Simulation summary

| Crystal | Case | Theory | Remark | Transition-state energy relative to that on the clean surface, both referenced to the gas phase [eV] |
|---|---|---|---|---|
| the reaction O2* → 2 O* on Rh(111) precovered with 2.5 Me-amd per nm² | 1.57 nm² cell, Me-amd: N,N'-dimethylacetamidinate | rev-vdW-DF2 | this method missed its lab check on clean surfaces' barriers; the clean surface's value is doubtful; the clean surface's cell may differ in width | -0.32 |
| the reaction CH3OH* → CH2OH* + H* on Ru(10-15) precovered with 1.8 acac per nm² | 1.69 nm² cell, acac: acetylacetonate | rev-vdW-DF2 | this method missed its lab check on clean surfaces' barriers; the clean surface's cell may differ in width | -0.02 |